Computed values

Formula & Symmetry & Theory & Remark & Result \\
\hline
KNa$_{2}$BeF$_{5}$ & I4/mcm, tetragonal & r2SCAN meta-GGA & without LO-TO splitting & top zone-centre optical mode 859 cm-1 \\
Na$_{2}$CuTaO$_{4}$ & P2/c, monoclinic & r2SCAN meta-GGA & - & ρ 5.82 g/cm³; cohesive energy (E$_{coh}$) 5.36 eV/atom \\